compound, space group, system, method, remark, surface energy [J/m²], observed
TiZr2HfN2, No. 38, "(010) surface plane, 3.8 Å thin film", PBE, -, 2.14, -
ZrTi7N4, Amm2, "(010) surface, 3.5 Å film", r²SCAN, -, 2.43, -
GaInCu2O4, No. 164, "(10-10) surface plane, 10.9 Å thin film", PBE, doubtful: it includes the strain energy of another functional's geometry, 0.61, -
SrGeTeS6, No. 149, "(11-20) surface plane, 9.5 Å thin film", SevenNet-0 (machine-learned potential), "doubtful: the cells may differ in a second way, such as a distortion that only some of them made, so their differences needn't come from the stated change", -0.16, -
AlTaTiC, No. 164, "(11-20) surface plane, 4.6 Å thin film", r²SCAN, -, 2.74, -
Mn2Cu3, C2/m, "(100) surface, 7.3 Å film", PET-OMat-S (machine-learned potential), -, 1.78, -
SnAgAu2, No. 63, "(001) surface plane, 4.9 Å thin film", PET-OMAD-S (machine-learned potential), -, 0.60, -
cubic gallium nitride, -, "(110) surface plane, 6.4 Å thin film", PBEsol, -, 1.92, -
OsSe2, Pnnm, "(010) surface, 14.9 Å film", SevenNet-l3i5 (machine-learned potential), -, 0.81, -
WP (tungsten phosphide), No. 109, "(100) surface plane, 6.4 Å thin film", PET-OMat-S (machine-learned potential), -, 2.15, -
wurtzite InN, P63mc, "(11-20) surface, 5.3 Å film", PW91, doubtful: it includes the strain energy of another functional's geometry, 1.42, -
MnCoB4, Pmm2, "(110) surface, 4.7 Å film", PET-OMat-S (machine-learned potential), -, 2.10, -
SnPdAg2, No. 59, "(100) surface plane, 4.6 Å thin film", LDA, -, 1.06, -
alpha-cadmium sulphate, -, "(100) surface plane, 13.2 Å thin film", PBE+D3, -, 0.64, -
LuTaO4, Pc, "(010) surface, 5.0 Å film", PET-MAD-S 1.6 (machine-learned potential), -, 0.88, -
Al3PAsSb, No. 156, "(11-20) surface plane, 6.2 Å thin film", LDA, doubtful: it includes the strain energy of another functional's geometry, 0.86, -
TiTa2C3, No. 71, "(001) surface plane, 18.8 Å thin film", PBE, -, 3.65, -
NbMnAs2, No. 164, "(10-10) surface plane, 6.2 Å thin film", PBE, -, 1.00, -
Y2MgC2, No. 187, "(11-20) surface plane, 7.5 Å thin film", LDA, doubtful: it includes the strain energy of another functional's geometry, 1.37, -
TiTaN2, P-3m1, "(10-10) surface, 7.6 Å film", r²SCAN+SOC, doubtful: it includes the strain energy of another functional's geometry, 2.05, -
Ta2NbN3, Amm2, "(010) surface, 5.9 Å film", r²SCAN, doubtful: it includes the strain energy of another functional's geometry, 3.30, -
GaInSb2, No. 156, "(11-20) surface plane, 6.8 Å thin film", PET-OMAD-S+D3(BJ) (machine-learned potential), -, 0.65, -
Ti2NP, No. 166, "(11-20) surface plane, 9.5 Å thin film", PBE, -, 1.64, -
Bi2Ca4O, No. 139, "(100) surface plane, 7.1 Å thin film", MACE-MPA-0+D3(BJ) (machine-learned potential), -, 0.97, -
PtZrSi, No. 62, "(001) surface plane, 11.4 Å thin film", PW91, doubtful: it includes the strain energy of another functional's geometry, 2.40, -
fcc cobalt, -, "(110) surface plane, 6.1 Å thin film", PBEsol, -, 2.90, "Co (Fm-3m): mean surface energy 1.95 J/m² (solid-vapour, near melting point)"
NbS2 (niobium disulfide), No. 141, "(001) surface plane, 7.2 Å thin film", RPBE, doubtful: it includes the strain energy of another functional's geometry, 0.20, -
rhombohedral Bi, R-3m, "(0001) surface, 11.6 Å film", PBEsol, -, 0.28, Bi (phase not stated): mean surface energy 0.501 J/m² (509 to 518 K)
NiPtSi2, No. 31, "(100) surface plane, 3.5 Å thin film", PBEsol, -, 1.88, -
AlIn2ScN4, No. 8, "(010) surface plane, 6.8 Å thin film", PET-OMAD-S+D3(BJ) (machine-learned potential), -, 1.92, -
CoNi3Si2, P21/m, "(010) surface, 5.5 Å film", MACE-MPA-0 (machine-learned potential), -, 2.16, -
IrTiO4, No. 65, "(100) surface plane, 9.6 Å thin film", PBEsol, -, 1.52, -